Calculated properties

When a (110)-oriented Ga2SbP surface [I-42d] (terminated by Ga over SbP, from the bulk band edges) is calculated with HSE06, the CBM depth below vacuum is 3.55 eV.